Computed values

Crystal & System & Method & Remark & Result \\
\hline
CH2C(C)CCCH(ads) → CH2C(C)C(ads) + CHC(ads) on Ru(10-15) & - & harmonic transition-state theory on rev-vdW-DF2 & this method missed its lab check on barriers & log10 kf(200 °C) in s⁻¹ 2.4; log10 kf(300 °C) in s⁻¹ 4.2; log10 kf(400 °C) in s⁻¹ 5.5; log10 of the reverse rate constant in s⁻¹ at 300 °C, per site at unit coverages -1.8 \\
BF* → B* + F* on Mo(111) & - & harmonic transition-state theory on rev-vdW-DF2 & this method missed its lab check on barriers & log10 kf(200 °C) in s⁻¹ 5.1; log10 kf(300 °C) in s⁻¹ 6.3; log10 kf(400 °C) in s⁻¹ 7.2; log10 of the reverse rate constant in s⁻¹ at 300 °C, per site at unit coverages 5.2 \\
the reaction Ir(EtCp)(chd)* → Ir(EtCp)* + chd* on Ir(211) precovered with 1.6 (EtCp) per nm² & 1.82 nm² cell, chd: 1,3-cyclohexadiene & harmonic transition-state theory on RPBE//rev-vdW-DF2 & may be too fast, as any rise to the separated fragments isn't counted; the reactant is unbound in this method, so this means little & log10 kf(200 °C) in s⁻¹ 8.5; log10 kf(300 °C) in s⁻¹ 9.3; log10 kf(400 °C) in s⁻¹ 10.0 \\
step Ti(CH3)Br3* + H* → TiBr3* + CH4* on the Al-terminated γ-TiAl(110) surface & - & harmonic transition-state theory on optB88-vdW//rev-vdW-DF2 & the same calculation in rev-vdW-DF2 missed its lab check on barriers; a much lower path may exist & log10 of the forward rate coefficient in s⁻¹ per surface site at 200 °C, for unit coverages of the reactants -2.1; log10 of the forward rate coefficient in s⁻¹ per surface site at 300 °C, for unit coverages of the reactants 0.7; log10 of the forward rate coefficient in s⁻¹ per surface site at 400 °C, for unit coverages of the reactants 2.6; log10 of the reverse rate constant in s⁻¹ at 300 °C, per site at unit coverages -0.8 \\
surface step H2O2* + Cl* → OOH* + HCl* on the (111) face of rhodium & - & harmonic transition-state theory on r2SCAN+rVV10//rev-vdW-DF2 & the same calculation in rev-vdW-DF2 missed its lab check on barriers; only an estimate, as no saddle converged; the slab's lower magnetic state isn't used & log10 of the forward rate coefficient in s⁻¹ per surface site at 200 °C, for unit coverages of the reactants 1.0; log10 of the forward rate coefficient in s⁻¹ per surface site at 300 °C, for unit coverages of the reactants 3.3; log10 of the forward rate coefficient in s⁻¹ per surface site at 400 °C, for unit coverages of the reactants 4.9 \\
SiH2N(CH3)2(a) → SiHN(CH3)2(a) + H(a) on NiSi(111)-Ni/Si & - & harmonic transition-state theory on optB88-vdW//rev-vdW-DF2 & the same calculation in rev-vdW-DF2 missed its lab check on barriers; the surface itself rearranges & log10 kf(200 °C) in s⁻¹ 5.0; log10 kf(300 °C) in s⁻¹ 6.3; log10 kf(400 °C) in s⁻¹ 7.3; log10 of the reverse rate constant in s⁻¹ at 300 °C, per site at unit coverages 3.1 \\
the reaction IrH(PF3)4* → Ir(PF3)4* + H* on Al/Ir-terminated IrAl(110) & - & harmonic transition-state theory on rev-vdW-DF2 & this method missed its lab check on barriers; no saddle, as the path falls straight to the products; further bonds break past the saddle & log10 kf(200 °C) in s⁻¹ 7.9; log10 kf(300 °C) in s⁻¹ 8.7; log10 kf(400 °C) in s⁻¹ 9.3; log10 of the reverse rate constant in s⁻¹ at 300 °C, per site at unit coverages -1.3; log10 of the reactive uptake coefficient per gas-surface collision at T = 300 °C -4.4 \\
the reaction Mo((CH3)3CN)2(N(CH3)2)2* → Mo((CH3)3CN)2(CH3NCH2)(N(CH3)2)* + H* on Mo/N-terminated β-Mo2N(001) & - & harmonic transition-state theory on optB88-vdW//rev-vdW-DF2 & the same calculation in rev-vdW-DF2 missed its lab check on barriers; the program warned about an electronic state & log10 kf(200 °C) in s⁻¹ 4.6; log10 kf(300 °C) in s⁻¹ 6.0; log10 kf(400 °C) in s⁻¹ 7.0; log10 of the reverse rate constant in s⁻¹ at 300 °C, per site at unit coverages 4.7; log10 of the reactive uptake coefficient per gas-surface collision at T = 300 °C 0.0 \\
SiH2F* dissociation to SiHF* + H* over the hexagonal MoSi2(10-11) surface with Si termination & - & harmonic transition-state theory on optB88-vdW//rev-vdW-DF2 & the same calculation in rev-vdW-DF2 missed its lab check on barriers; the surface itself rearranges; a pose with a barely broken bond is lower & log10 kf(200 °C) in s⁻¹ 12.5; log10 kf(300 °C) in s⁻¹ 12.6; log10 kf(400 °C) in s⁻¹ 12.7 \\